Sr1.3Ba0.7CuO3 in Immm, random solid solution; DFT-r2SCAN; alloy mixing energy E_mix: 16.6 meV/atom; regular-solution interaction parameter: 0.219 eV per shared site; spin magnetisation per atom: 0.00 μB per atom; density: 5.79 g cm⁻³; relative excess volume V^E/V_Vegard: 0.3 %
Ag2CdS3SeSn in Cm, Li_Cd, at the defect's most favorable μ limit; r2SCAN+rVV10 with HSE06 band edges; defect formation energy ΔHD,q (q = +1, EF = EV): 1.48 eV; defect formation energy ΔHD,q (q = 0, EF = EV): 0.91 eV; defect formation energy ΔHD,q (q = -1, EF = EV): 0.98 eV
InSe3Te (100) surface in P2_1/m, outermost layer Se, subsurface Te, Se and In; r2SCAN+rVV10; shift of the outer Se atoms toward the vacuum, relative to the slab midplane: 0.53 Å
IOF3 in P212121, (011) surface, ending in F over F and F; r2SCAN+rVV10; mean tensile surface stress (τ11 + τ22)/2: 0.0 N/m
Ba2CaIrO6 (100) surface in Fm-3m, outermost layer CaIrO4, subsurface O and, on the other side, outermost layer O, subsurface 2 Ba; DFT-r2SCAN; mean surface energy γ: 1.14 J/m^2; offset of occupied surface levels above the VB edge: 0.36 eV; mean tensile surface stress τ (in-plane average): 1.1 N/m
C4Ta3Ti (110) surface in Pm-3m, outermost layer half a plane of Ta2C2, subsurface TiTaC2; DFT-r2SCAN; WF: 3.69 eV
P4Sr3 in Fdd2, C_P, 16b (0.08 0.5 1.0), allowed μi giving the lowest defect E_form; r2SCAN+rVV10 with HSE06 band edges; defect formation energy ΔHD,q (q = +1, EF = EV): 1.62 eV; defect formation energy ΔHD,q (q = -1, EF = EV): 3.81 eV
AgAuO4Sr2 (201) surface in C2/m, outermost layer O, subsurface Sr2AgAuO2; DFT-r2SCAN; computed electronic band gap of the surface: 0.00 eV